{"compound": "gaseous Co(acac)(OOH)", "system": "acac: acetylacetonate", "method": "PBE0-D3(BJ)//ωB97X-D3(BJ)", "energy of the doublet relative to the quartet [kJ/mol]": 37.6}
{"compound": "amorphous InGaZnO4 (cooled at 3 K/ps)", "system": "In atom (neighbours O at 2.09, 2.10, 2.11 and 2.18 Å; nearest metal In at 3.24 Å; 2.22 Å from the defect) with the most spin in its sphere at an O vacancy with one H 2.8 Å away (charge 0; as H on metal; the missing O was bonded to 1 Ga and 3 Zn; the metals nearest to the vacant site are Zn at 1.9 Å, In at 2.2 Å, Zn at 2.6 Å, Zn at 2.7 Å and Zn at 3.1 Å)", "method": "r²SCAN", "remark": "a learned potential made the glass; it may ionize in a larger cell; this form is never the stable one in HSE06", "net s spin on the atom (in its PAW sphere) [electrons]": 0.055, "net p spin on the atom (in its PAW sphere) [electrons]": 0.038, "net d spin on the atom (in its PAW sphere) [electrons]": 0.009}
{"compound": "TMS-functionalized α-cristobalite SiO₂(101) with 2.4 O-TMS and 2.4 OH per nm²", "system": "surface Si atom (bonded to O and 2 C, and to O of the adsorbate; 1.4 Å below the adsorbate-free surface's top heavy atom) beside reacted SO2 (turned into CH3O2S (with CH3 from the slab, on Si)), adsorbed at an areal density of 0.61/nm²", "method": "PBEsol ΔSCF on r2SCAN+rVV10 geometries", "remark": "its lab check passed, but had no case like this; one of several forms of this termination; other products may be lower", "core-level Si 2p3/2 binding energy (from the vacuum level of the adsorbate-free surface, calibrated to one measured line) [eV]": 106.33, "core-level Si 2p3/2 binding-energy shift (relative to the substrate's own line) [eV]": -1.25}
{"compound": "Si₂₇C₁₈O₄₅H₅₄ model of porous organosilicate glass (SiCOH) with two methyls for every three silicon atoms", "system": "reaction Si-O + H2S → Si-SH + H-O of one molecule with one Si-O bond, one bond chosen for a low TS, 1.63 Å long, coordination 3 O + 1 C at the attacked Si and 2 Si at the leaving O, angle at that O 144°", "method": "r2SCAN+rVV10", "remark": "this method missed its lab check on reaction energies; the glass is a bond-switching model", "free energy of reaction (each gas at 1 bar, 25 °C) [eV]": 0.91, "free energy of reaction (each gas at 1 bar, 400 °C) [eV]": 1.49, "free energy of reaction (each gas at 1 bar, 900 °C) [eV]": 2.21}
{"compound": "amorphous In-Ga oxide (In:Ga = 1:1)", "system": "11 O atoms (those within 4 Å of the defect) at an O vacancy (charge 0; the missing O was bonded to 1 In and 2 Ga; nearest metals In at 1.3 Å, Ga at 1.6 Å, In at 3.5 Å, Ga at 3.5 Å and Ga at 3.5 Å)", "method": "r²SCAN", "remark": "not checked against measurements; a learned potential made the glass; includes a lasting rearrangement of the glass", "mean initial-state O 1s binding-energy shift (relative to the same atoms without the defect) [eV]": -0.10}
{"compound": "H interstitial in amorphous In-Ga-Sn-O (In:Ga:Sn = 4:1:1)", "system": "18 sites able to capture electrons sampled, EF − E_CBM = 0", "method": "HISS", "remark": "a learned potential made the glass; not checked against measurements", "share of sites whose stable charge is +1 [%]": 100}
{"compound": "gaseous NbO(OH)(OiPr)2", "system": "name: hydroxodiisopropoxooxoniobium", "method": "B2GP-PLYP-D3(BJ)//ωB97X-D3(BJ)", "remark": "not checked against measurements", "vertical ionization energy [eV]": 9.91, "adiabatic ionization energy [eV]": 9.34, "adiabatic electron affinity [eV]": -0.18, "anion vertical detachment energy [eV]": 0.80}
{"compound": "α-Al₂O₃", "space_group": "R-3c", "system": "H–Ca complex (Hᵢ–Ca_{Al}), global-minimum configuration found for each charge state", "method": "DD-r2SCAN", "remark": "the supercell may bias an open shell's anisotropy; not checked against measurements", "slope of the formation energy with tensile biaxial strain in the (001) plane (charge +1, Fermi level at the valence band top) [meV/%]": -342, "slope of the formation energy with tensile strain under uniaxial stress along [100] (charge +1, Fermi level at the valence band top, minimum over orientations) [meV/%]": -159, "slope of the formation energy with tensile strain under uniaxial stress along [100] (charge +1, Fermi level at the valence band top, maximum over orientations) [meV/%]": -71}
{"compound": "bare Ru(0001) surface", "system": "ordered monolayer of the phosphonic acid C18H39O3P (R-PO(OH)2 → RPO3H* + ½ H2, R = octadecyl), 3.97 molecules per square nanometre, with 1 in the computational cell", "method": "optB88-vdW on rev-vdW-DF2 geometries", "remark": "this kind of calculation missed its lab check; such changes were mostly too negative; noisy by about 0.05 eV", "change in work function on coating [eV]": -2.52}
{"compound": "monoclinic HfO2", "space_group": "P21/c", "system": "W on Hf's site next to Y on Hf's site, charge 0, spin 1/2, about C1 symmetry, nucleus: O with 1 W at 1.93 Å and 2 Hf at 2.16 to 2.17 Å, 1.93 Å from the atom with the most spin", "method": "r2SCAN on HSE06 geometries", "remark": "the sign means little, as η is near 1", "quadrupole coupling eQVzz/h of ¹⁷O [MHz]": -2.40}
{"compound": "reactant complex of the gas-phase oxidative addition RhCp(CO) + H2S → RhHCp(SH)(CO)", "system": "total electron spin 0", "method": "ωB97M-V//ωB97X-D3(BJ)", "remark": "not checked against measurements", "enthalpy at 298 K relative to the separated reactants [kJ/mol]": -125.3}
{"compound": "4H-CSi", "system": "substitutional Ga on the C site, 4H, hexagonal C site, charge state -1", "method": "PBEsol (partly with r2SCAN force constants) + T-matrix", "remark": "not checked against measurements; the defect's scattering is probably a little low; a charged defect's resonance can depend on the cell's size", "lowest resonant phonon-scattering frequency (sharp or broad, from the scattering phase shifts) [THz]": 4.7}